{"formula": "Li6NpO6", "sg": "R-3m", "xc": "r²SCAN+U", "average Li Bader charge [e]": 0.89, "average Np Bader charge [e]": 2.79, "average O Bader charge [e]": -1.35}
{"formula": "LaAc(BO3)2", "sg": "C2/c", "xc": "r²SCAN", "formation energy per atom [eV per atom]": -3.32}
{"formula": "SrPbZn2F8", "sg": "I-4", "xc": "r²SCAN", "formation energy per atom [eV per atom]": -2.98}
{"formula": "Fe15Co", "sg": "Pm-3m", "xc": "r²SCAN", "formation energy per atom [eV per atom]": -0.03}
{"formula": "CaPd2Zn", "sg": "R-3m", "xc": "r²SCAN", "imaginary part of the interband dielectric function at 0.5 eV": 56, "imaginary part of the interband dielectric function at 0.75 eV": 24, "imaginary part of the interband dielectric function at 1 eV": 10, "imaginary part of the interband dielectric function at 1.25 eV": 5.4, "imaginary part of the interband dielectric function at 1.5 eV": 3.6, "imaginary part of the interband dielectric function at 2 eV": 7.1}
{"formula": "Y5ZrSb6", "sg": "C2/m", "xc": "r²SCAN+rVV10", "g(E_F) [per eV per atom]": 0.22}
{"formula": "HfZr2CoCu2Al3", "sg": "Amm2", "xc": "r²SCAN", "calculated E_g (with SOC) [eV]": 0.00}
{"formula": "BeSnAsP", "sg": "Cc", "xc": "r²SCAN", "B/G": 1.44, "v_l [km/s]": 5.53, "shear-wave speed c_s [km/s]": 3.32, "average elastic wave velocity v_m [km/s]": 3.67, "Debye characteristic temperature [K]": 396, "κ_L,min [W m⁻¹ K⁻¹]": 0.89}
{"formula": "La2Pt4In3Si", "sg": "P-4m2", "xc": "r²SCAN", "ρλ product along the least favorable axis [×10⁻¹⁶ Ω m²]": 31.0}
{"formula": "Zr4MnCu3", "sg": "P4/mmm", "xc": "r²SCAN", "net magnetization [T]": 0.035, "spin polarization at E_F [%]": -6}
{"formula": "SrLaIn4", "sg": "Imm2", "xc": "r²SCAN", "absolute value of eQV_zz/h at the lanthanum nucleus [MHz]": 9.41, "highest zero-field quadrupole resonance frequency of the La nuclei [MHz]": 1.98}
{"formula": "BaAu2Zn2", "sg": "I4/mmm", "xc": "r²SCAN", "L* value": 86, "a*": 1, "colour coordinate b*": 2, "C* value in CIELAB color space": 2}